{"compound": "Sr₄ZnAu", "space_group": "P4/mmm", "method": "hybrid DFT (HSE06)", "formation enthalpy [eV atom⁻¹]": -0.2}